At the r²SCAN level, ZnIn2SiN4 (Pc) shows a calculated density of 6.21 g/cc, an E$_{hull}$ (compound itself excluded from the hull) of 29 meV atom⁻¹ and a cohesive energy E$_{c}$ of 4.27 eV per atom.
At the r2SCAN+U+rVV10 level, FeAlW$_{2}$O$_{6}$F$_{6}$ (R3) shows a calculated density of 5.57 g/cc.
According to r2SCAN+rVV10, ZnCrTe2 (I-42d) has a calculated density of 5.32 g/cc, an E$_{hull}$ (compound itself excluded from the hull) of 163 meV atom⁻¹, a cohesive energy E$_{c}$ of 2.91 eV per atom and a total density of states (TDOS) at E$_{F}$ of 0.35 per eV per atom.
At the r2SCAN+U level, V2SiO4 (Pmma) shows a calculated density of 4.54 g/cc and an E$_{hull}$ (compound itself excluded from the hull) of 17 meV atom⁻¹.